With r2SCAN, we obtain for an ordered Cd<sub>0.6</sub>Zn<sub>0.4</sub>Te(010) slab (Cm) (8.9-Å-thick slab) an ionisation energy of 5.52 eV. Calculations on CoRu<sub>3</sub>Ag<sub>6</sub>Cu<sub>6</sub> (Pm) with r2SCAN yield a DOS within ~0.4 eV of E<sub>F</sub> of 0.537 states/eV per atom, a spin polarisation near the Fermi level of -11.56 % and a largest single-site spin moment (m<sub>max</sub>) of 2.052 Bohr magnetons. With LDA, we obtain for a NbGa(001) slab (I4<sub>1</sub>/amd) (19.7-Å-thick slab) a calculated band gap E<sub>g</sub> of 0.00 eV. With r2SCAN, we obtain for Re substituting for In in wurtzite InN (P63mc) (1 in 24) (remark: doubtful: the moment doesn't fit the electron count, so bands are partly filled on this k-mesh) a calculated energy gap between occupied and unoccupied states of 0.000 eV. With HSE06+D3(BJ), we obtain for Zr<sub>3</sub>Se<sub>4</sub>Te<sub>2</sub> (C2/m) a calculated minimum direct band gap of 0.640 eV. With r2SCAN+SOC, we obtain for La at the Ba position (La<sub>Ba</sub>) in Ba<sub>3</sub>Pt<sub>4</sub>Sn<sub>4</sub> (I-42m) (site fraction 1/9) (remark: doubtful: it includes the strain energy of another functional's geometry) a substitutional energy of -0.35 eV. Calculations on Rh at the Y position (Rh<sub>Y</sub>) in zircon-type yttrium orthovanadate (site fraction 1/6) with GW (G₀W₀@r2SCAN) yield a calculated largest energy gap near the Fermi level of 2.417 eV and a calculated energy gap between occupied and unoccupied states of 2.417 eV. As measured, undoped YVO4 (I41/amd) has a band gap of 3.8 eV. Calculations on Co<sub>3</sub>IrAlGa<sub>3</sub> (Pmmm) with PBEsol yield an E<sub>f</sub> of -0.40 eV/atom. With HSE06+D3(BJ), we obtain for a neutral S vacancy (site 3 of 4) in TiMo2NbS8 (Imm2) (24-atom cell, from the pure elements) (remark: doubtful: it includes the strain energy of another functional's geometry) an energy of formation of 4.11 eV. With PBEsol, we obtain for a neutral Y-site vacancy (V<sub>Y</sub>) (next to 2 Sn, 6 Y and 6 Zn) in Y<sub>6</sub>Zn<sub>5</sub>Sn (Immm) (supercell size: 24 atoms) a mean outward displacement of first-shell atoms from the defect site of -0.217 Å and a maximum host-atom displacement Δr<sub>max</sub> of 0.680 Å. Calculations on an ordered Zr<sub>0.8</sub>Ti<sub>0.2</sub>In(110) slab (P4/mmm) (4.4-Å-thick slab) with r2SCAN+SOC yield a DOS within ~0.2 eV of E<sub>F</sub> of 2.074 states/eV per atom. Calculations on a neutral Ge-on-In antisite defect (Ge<sub>In</sub>) in InNiGe (F-43m) (24-atom cell, chemical potentials of the pure elements) with BEEF-vdW (remark: doubtful: it includes the strain energy of another functional's geometry) yield an energy of formation of -0.34 eV. Calculations on a neutral P-site vacancy (V<sub>P</sub>) in BaZn<sub>3</sub>P<sub>3</sub> (Pm-3n) (28-atom cell, chemical potentials of the pure elements) with PBEsol yield an energy of formation of 1.29 eV. Calculations on BaTa<sub>2</sub>Se<sub>6</sub> (C2/m) with r2SCAN (remark: doubtful) yield a m<sub>e</sub>* of 0.93 m_e. With PBEsol+DMFT, we obtain for LaNiSiN (P4/nmm) a maximum dynamically screened moment of a d shell in the paramagnetic state of 0.068 Bohr magnetons and an instantaneous d-shell moment (maximum over sites) of 0.985 Bohr magnetons. Calculations on an ordered Sc<sub>0.75</sub>In<sub>0.25</sub>N(001) slab (Pmmn) (12.7-Å-thick slab) with PET-OMat-S (machine-learned potential) yield a surface energy of 1.60 J m-2. With PBEsol, we obtain for a (001) surface slab of PtCu<sub>4</sub> (t ≈ 7 Å, outermost Cu atoms replaced with Fe) a work function φ of 4.85 eV. Calculations on SrMg<sub>2</sub>Cu<sub>2</sub>Sn<sub>2</sub> (R-3m) with r2SCAN yield a lattice constant a of 4.531 Å and a c of 26.64 Å. Calculations on Sr<sub>3</sub>AlGaAs<sub>4</sub> (Cm) with PBEsol yield an E<sub>f</sub> of -0.86 eV/atom. With PET-OMat-S (machine-learned potential), we obtain for Al substituting for Pt in VPt3 (Pm-3m) (1 in 24) a substitutional energy of -0.92 eV. Calculations on a (100) surface slab of HfWTi<sub>2</sub>O<sub>8</sub> (thickness ≈ 10 Å, indexed as {100} in the underlying tetragonal cell, S substituted for the outermost O) with PBEsol yield a work function φ of 5.51 eV. Calculations on an ordered Mg<sub>0.75</sub>Zn<sub>0.25</sub>Au(110) slab (P4/mmm) (6.9-Å-thick slab) with vdW-DF2 yield a work function φ of 4.46 eV. Calculations on Sc6Ge2N (Fm-3m) with WC yield a calculated band gap E<sub>g</sub> of 0.00 eV. With PBEsol+DMFT, we obtain for Ni<sub>3</sub>InSnSe<sub>2</sub> (R-3m) a maximum dynamically screened moment of a d shell in the paramagnetic state of 0.064 Bohr magnetons and an instantaneous d-shell moment (maximum over sites) of 0.981 Bohr magnetons.